{"formula": "NiAs-type AlP", "case": "oxygen dopant on a phosphorus site (O_P), 1/24 substitution", "xc": "MACE-MPA-0 (machine-learned potential)", "energy of substitution [eV]": -3.53}
{"formula": "L12 Ni₃Ge", "sg": "Pm-3m, no. 221", "case": "lithium dopant on a germanium site (Li_Ge), 1/8 substitution", "xc": "r2SCAN", "energy of substitution [eV]": 1.22}